HSE06 hybrid DFT gives TlLiCl4 in C2/m a theoretical band gap E_g of 3.25 eV.

HSE06 hybrid DFT predicts that Cs4ICl3 in Cmmm has a theoretical band gap E_g of 5.26 eV.